Formula; Case; Method; Remark; Result
clean (0001) surface of cobalt; C atom (bonded to 2 O and C, and to Co of the surface) of intact adsorbed CF3COOH, adsorbed at an areal density of 1.19/nm²; r2SCAN+rVV10; -; "minimum C–O bond length 1.38 Å; maximum C–O bond length 1.43 Å; C-C bond distance 1.52 Å; adsorbate–surface C–Co bond length 1.92 Å; z coordinate relative to the highest non-hydrogen atom of the slab without adsorbate 1.9 Å"
hydroxylated (001) face of monoclinic-phase HfO2 bearing 7.6 bridging OH groups per square nanometer; C atom (bonded to 2 O, and to O of the surface) of intact adsorbed CO2, adsorbed at an areal density of 0.95/nm²; r2SCAN+rVV10; a bond of the surface opens; "minimum C–O bond length 1.21 Å; maximum C–O bond length 1.42 Å; adsorbate–surface C–O bond length 1.28 Å; z coordinate relative to the highest non-hydrogen atom of the slab without adsorbate 1.1 Å"